First-principles data

harmonic transition-state theory on RPBE//rev-vdW-DF2 gives the reaction Ru(chd)(CO)2* → Ru(chd)(CO)* + CO* on Ru(10-11) (chd: 1,3-cyclohexadiene) (remark: no saddle was found on the path) a log10 of the forward rate constant in s⁻¹ (200 °C) of 12.6, a log10 of the forward rate constant in s⁻¹ (300 °C) of 13.0, a log10 of the forward rate constant in s⁻¹ (400 °C) of 13.1 and a log10 of the backward rate constant in s⁻¹ (300 °C, per site at unit coverages) of 9.5.
r²SCAN+rVV10 predicts that Si(nPr)Cl3 adsorbed on dried amorphous SiO2, with strained, exposed Si and 1.4 free OH per nm² (coverage 0.69 per nm², intact) (remark: one small patch, and a learned potential made the glass; the surface is metastable, as it has a lower form; at best metastable, as a reacted form is lower in r2SCAN+rVV10) has a net Bader charge on the adsorbate of 0.03 e and a vacuum level shift on adsorption of -0.04 eV.
CCSD(T)//ωB97X-D3(BJ) gives the gas-phase ion-pair formation e⁻ + c-C5H10 → C5H9⁺ (SMILES [CH]1CCCC1) + H⁻ + e⁻ (parent molecule: cyclopentane) (remark: not checked against measurements) a thermochemical threshold energy at 0 K of 10.54 eV.
HSE06 ΔSCF on r²SCAN+rVV10 geometries gives an O atom (in OH; bonded to H, and to 2 Hf of the surface) of reacted acetic acid (split into C2H3O (on Hf and O) and OH (on Hf)) on bare (001) surface of monoclinic HfO₂ (at a coverage of 0.95/nm²) (remark: its lab check passed, but had no case like this; the surface is metastable, as it has a lower form; other products may be lower) a core-level O 1s binding energy (from the vacuum level of the adsorbate-free surface, calibrated to one measured line) of 537.12 eV and a core-level O 1s binding-energy shift (relative to the substrate's own line) of 1.08 eV.
RPBE gives P_{Si} in NiSi (#62) (remark: not checked against measurements) a formation energy relative to that of P's most stable site (extreme Ni-rich limit, where a native defect costs no energy) of 0.00 eV, a formation energy relative to that of P's most stable site (extreme Si-rich limit, where a native defect costs no energy) of 0.04 eV and a formation energy relative to that of P's most stable site (chemical potentials midway between their two extremes) of 0.00 eV.
RPBE + Boltzmann transport with electron-phonon scattering gives Li₃Pb (#225) (remark: the same calculation in r2SCAN missed its lab check on Hall coefficients for a constant mean free path) an ordinary weak-field Hall coefficient at 295 K (negative if electron-like) of 3.56 ×10⁻¹⁰ m³/C and a phonon-limited Hall mobility at 295 K of 21 cm²/(V s).
PBE0-D3(BJ)//ωB97X-D3(BJ) gives the gas-phase reaction Hf(CH3)2Cp2 + Si(NH2)4 → Hf(NHSi(NH2)3)(CH3)Cp2 + CH4 (second reactant: a molecular model of an amino group; surface modeled: silicon nitride) (remark: not checked against measurements) a reaction enthalpy at 298 K of -114.5 kJ/mol.
harmonic transition-state theory on optB88-vdW//rev-vdW-DF2 gives splitting of chemisorbed SiBr₂ into adsorbed SiBr and a bromine adatom on Si-terminated NbSi₂(101̄2) (remark: the same calculation in rev-vdW-DF2 missed its lab check on barriers) a log10 of the forward rate constant in s⁻¹ (200 °C) of 11.7, a log10 of the forward rate constant in s⁻¹ (300 °C) of 11.8, a log10 of the forward rate constant in s⁻¹ (400 °C) of 11.9, a log10 of the backward rate constant in s⁻¹ (300 °C, per site at unit coverages) of 4.1 and a log10 of the reaction probability per collision from the gas (300 °C) of 0.0.
PBEsol + Boltzmann transport with electron-phonon scattering predicts that B19 AuCd (#51) (short axis b, intermediate axis a, long axis c) (remark: the same calculation in r2SCAN missed its lab check) has a phonon-limited resistivity at 295 K (along a) of 5.25 μΩ cm, a phonon-limited resistivity at 295 K (along b) of 6.45 μΩ cm, a phonon-limited resistivity at 295 K (along c) of 6.41 μΩ cm, a phonon-limited resistivity at 295 K (from the conductivity's mean over directions) of 5.98 μΩ cm and an electron mean free path at 295 K, as ρλ over the phonon-limited resistivity of 15.1 nm.
HSE06 gives wurtzite Al₀.₆₇Sc₀.₃₃N with 4.17% Ti on the cation sublattice and 4.17% C on the anion sublattice (zero external stress, random alloy modelled by one Al₃₀Sc₁₆Ti₂C₂N₄₆ SQS) (remark: this method missed its lab check) a calculated band gap (counting any defect levels) of 3.88 eV.
RPBE//rev-vdW-DF2 predicts that SiI loss from the ring (cyclo[CH(SiI)CHCHCHCH]* → (Cp)* + SiI*) on the Si-terminated (011) face of PtSi with axes b < a < c has an activation barrier from the adsorbed reactant of 0.59 eV.
rev-vdW-DF2 on r²SCAN+rVV10 geometries gives single Li atom on freestanding pristine monolayer 1T-HfS₂ (remark: the same calculation in r2SCAN+rVV10 missed its lab check) a binding energy (at its deepest site, against the free atom, positive if bound) of 2.83 eV.
r²SCAN+rVV10 predicts that one He atom in non-crystalline ZrSiO₄ (energetically preferred site in one glass model, centered 2.56 Å from the nearest atom of the unperturbed network, closest approach He–O at 2.63 Å, guest at rest) (remark: a learned potential made the glass) has a harmonic wavenumber of the guest with the glass held still (highest mode) of 260 cm-1, a harmonic wavenumber of the guest with the glass held still (2nd highest mode) of 140 cm-1 and a harmonic wavenumber of the guest with the glass held still (3rd highest mode) of 110 cm-1.
ωB97X-D3(BJ) gives the gas-phase reaction Ir(CH₂CHCH₂)(CO)₃ + CH₃OH → Ir(CH₃O)(CO)₃ + CH₃CHCH₂ an activation entropy at 298 K and 1 bar (from separated reactants, singlet path) of -167.9 J/(mol K) and a zero-point contribution to the activation enthalpy (from separated reactants, singlet path) of -7.7 kJ/mol.
r²SCAN with HSE06 band edges gives Si_{F} in trigonal YOF (under the most favourable growth conditions for the dopant, Δμ_Si = -0.03 eV and Δμ_F = -5.55 eV relative to the elemental phases) (remark: an unsure finite-size correction; not checked against measurements) a formation energy with Fermi level at valence band top (charge +5) of -13.25 eV, a formation energy with Fermi level at valence band top (charge +4) of -9.21 eV, a formation energy with Fermi level at valence band top (charge +3) of -6.64 eV, a formation energy with Fermi level at valence band top (charge -4) of 28.69 eV, a formation energy with Fermi level at valence band top (charge -5) of 35.67 eV and a formation energy with Fermi level in mid gap of 3.32 eV.
optB88-vdW//rev-vdW-DF2 gives SiH₂F₂ on Si-terminated h-MoSi₂(101̄1) (remark: the same calculation in rev-vdW-DF2 missed its lab check) an adsorption energy (negative if bound) of -0.31 eV and a formation energy (against HF(g), SiH4(g) and H2(g)) of -2.89 eV.
r²SCAN+rVV10 on rescaled PBEsol geometries predicts that the (650) Ag surface (#225) (unreconstructed (110) vicinal) (remark: not checked against measurements) has a surface energy of 1.36 J/m2. Measurements on Ag (Fm-3m) find a mean surface energy of 1.14 J/m² (crystal-vapor).
B2GP-PLYP-D3(BJ)//ωB97X-D3(BJ) gives electron ionization of gaseous Mo(CF₃)F₅ with neutral loss of MoF₅ to leave CF₃⁺ and 2 free electrons (remark: not checked against measurements) a thermochemical threshold energy at 0 K of 9.98 eV.
r2SCAN predicts that a Ga atom (bonded to 4 O; 3.36 Å from the defect) at an O vacancy (charge +2; the missing O was bonded to 1 In, 1 Ga and 2 Zn; nearest metals Zn at 2.1 Å, Zn at 2.2 Å, Ga at 2.2 Å, In at 2.3 Å and Ga at 2.9 Å) in amorphous InGaZnO4 (cooled at 3 K/ps) (remark: such values missed their lab check; a learned potential made the glass) has a quadrupole coupling C_Q of ⁷¹Ga of -21.4 MHz and a field-gradient asymmetry η of 0.20.
HISS predicts that interstitial B in 4H-SiC (P63mc) (net spin 1 μB at charge 0 and 0 μB at charge -1) (remark: one charge is never the lowest (negative U); such values missed their lab check) has an emission width at 0 K (hole capture at charge -1) of 0.41 eV.
HSE06 predicts that Ti migration by the interstitial mechanism in diamond cubic Si (Fd-3m) (path: the lowest for long-range travel, charge 0) (remark: an unconfirmed saddle) has a migration barrier of 1.76 eV.
r²SCAN-D4//PBE0-D3(BJ) gives the gas-phase reaction Nb(NMe2)5 + HF → NbF(NMe2)4 + HNMe2 (remark: not checked against measurements) a reaction enthalpy at 298 K of -112.2 kJ/mol.
HSE06 predicts that Al_{Ta} in Ta₃N₅ (#63) (8f position, 6-fold N coordination at mean distance 2.09 Å, μi set to the elemental phases) (remark: a hybrid suits this metal reservoir poorly; not checked against measurements) has a formation energy with Fermi level in mid gap of 2.91 eV, a most stable charge with Fermi level in mid gap of 2 e, a formation energy with Fermi level at valence band top (charge +2) of 0.64 eV and a formation energy with Fermi level at valence band top (charge -2) of 5.19 eV.
r²SCAN+rVV10 + transition-state theory with a kT/h prefactor predicts that an N DB with three Ga back bonds near the HfO₂/(0001) GaN interface (1.1 Å into the GaN from interface 2, the N face, (000-1), of GaN against HfO2, total charge 0, reaction: N• + H2 → N-H + H) (remark: one path at one site in one model; the released atom ends up bonded, not free; not checked against measurements) has a log10 of the zero-point-corrected reverse rate per second (at 125 °C) of 2.1 and a log10 of the zero-point-corrected reverse rate per second (at 400 °C) of 6.8.
HSE06 on r²SCAN geometries predicts that an O atom (neighbours Ga at 1.85 Å (which has 4 O), Zn at 1.93 Å (4 O), Zn at 2.05 Å (4 O), Zn at 2.12 Å (4 O); 3.62 Å from the defect) at an O vacancy holding one H (charge +1; as H on metal; the missing O was bonded to 1 In, 1 Ga and 1 Zn; nearest metals Ga at 1.6 Å, Zn at 2.0 Å, In at 2.4 Å, Zn at 3.5 Å and Zn at 3.7 Å) in amorphous In-Ga-Zn oxide (In:Ga:Zn = 2:1:2) (remark: such values missed their lab check; a learned potential made the glass) has a quadrupole coupling C_Q of ¹⁷O of -3.29 MHz and a field-gradient asymmetry η of 0.19.
ωB97M-V//ωB97X-D3(BJ) gives the gas-phase dissociation Cu(acac)(NH3)⁺ → Cu(NH3) + acac⁺ (rearranged) (acac: acetylacetonato) (remark: not checked against measurements; the double hybrid and the other functionals disagree) a dissociation energy at 0 K of 5.75 eV.
r2SCAN predicts that Pd on Ni's site at the antiphase boundary on (110) in NiAl (Pm-3m) (with a shift of 1/2[1-11], after sliding sideways from the ideal structure) (remark: not checked against measurements) has a segregation energy (on the site nearest the fault plane, negative if bound) of -0.191 eV.
transition-state theory on r²SCAN+rVV10 predicts that the reaction Si-C + H2 → Si-H + H-C of one molecule with one Si-C bond in hydrogenated amorphous silicon carbonitride (SiCN:H) with 39% H (modelled as Si36N22C28H54) (at one 1.92 Å bond picked as typical, with the attacked Si bonded to 2 N and 2 C, and the leaving C to 4 Si at angles of 98°, 106° and 108° to the bond) (remark: not checked against measurements; the glass is a bond-switching model; other bonds change too; may be several orders of magnitude too high; no tunnelling or back reaction) has a log10 of the rate constant in s⁻¹ (once the molecule is beside the bond, 25 °C) of -50.5 and a log10 of the rate per bond in s⁻¹ (in equilibrium with the gas at 1 bar, 25 °C) of -52.7.
HSE06 (relaxed in HSE06) gives H interstitial in amorphous In-Zn-O (In:Zn = 2:1) (independent structural model 8 with 168 atoms) (remark: a learned potential made the glass; not checked against measurements; the RPA puts such levels lower in energy; corrected for the glass's own relaxation) a transition level below conduction band (+1/-1, between each charge's most stable site, counting only the hydride at -1) of -1.31 eV and a transition level below conduction band (+1/-1, between each charge's most stable site) of -0.96 eV.
PBEsol + Boltzmann transport with a constant mean free path predicts that Cr2B (I4/mcm) (r2SCAN structure) (remark: the same calculation in r2SCAN missed its lab check; the lattice has imaginary phonons at 295 K in one or more functionals; so anisotropic that a polycrystal's value can lie far from the mean) has an apparent carrier density from the size of the mean Hall coefficient at 295 K of 7.15 ×10²² cm⁻³ and a Hall mobility at 295 K per nm of mean free path of 1.09 cm²/(V s).
HSE06 ΔSCF on r²SCAN+rVV10 geometries predicts that a surface O atom (bonded to H and 2 Al; donating an H bond to O; 2.5 Å below the adsorbate-free surface's top heavy atom) beside intact adsorbed InCl3 on a-Al₂O₃ functionalized with OH at 7.2 groups/nm² (at a coverage of 0.90/nm²) (remark: its lab check passed, but had no case like this; one small patch, and a learned potential made the glass; the surface is metastable, as it has a lower form; a bond of the surface opens) has a core-level O 1s binding energy (from the vacuum level of the adsorbate-free surface, calibrated to one measured line) of 537.89 eV and a core-level O 1s binding-energy shift (relative to the substrate's own line) of 1.90 eV.
ωB97M-V/SMD//B3LYP-D4 gives the first transition state in the aqueous cleavage of the Si-O bond of Si(OH)F2-OSiH3 (a cluster model of SiO2) by acid hydrolysis with H3O⁺ (3 further explicit waters, etchant at 1 mol/L, associative path; at this point: Si-O forms) a Si-O Wiberg bond order (bond to the leaving group) of 0.76, an intrinsic atomic orbital charge on the central Si of 2.03 e, an intrinsic atomic orbital charge on the leaving O of -1.02 e and a Si-O Wiberg bond order (forming bond) of 0.22.